Simulation summary

PBEsol on r2SCAN geometries predicts that vacancy-mediated vanadium diffusion in IrO2 (P42/mnm) (Ir-substitutional, in a pair with V_Ir, rich limits at Δμi = 0 or zero vacancy formation energy, whichever is reached first, without other compounds) (remark: the same calculation in r2SCAN missed its lab check; diffusion in real samples may be far faster) has an activation energy of diffusion with equilibrium vacancies, Ir-rich of 6.92 eV and an activation energy of diffusion with equilibrium vacancies, O-rich of 4.27 eV. HSE06 on r2SCAN+rVV10 geometries predicts that monoclinic (P21/c) HfO2 with Sn on 6.25% of the cation sites (clamped to the polar phase's (111) plane at -2% biaxial strain, in its own lowest orientation, one quasi-random Hf30Sn2O64 cell) (remark: not checked against measurements; the monoclinic phase is strongly distorted) has a highest occupied level relative to that of the polar Pca2_1 film, aligned at the anions of -0.12 eV and a CBM position referenced to the CBM of the polar Pca21 film, using anion alignment of 0.01 eV.